Simulation summary

HSEsol predicts that lacunar spinel V4GaSe8 in F-43m has a max. atomic spin moment m$_s$ of 1.444 μ_B.
r2SCAN meta-GGA predicts that the (110) surface of NiTeO4 in Imma (6.4 Å film) (remark: not the ground state) has a max. atomic spin moment m$_s$ of 0.887 μ_B.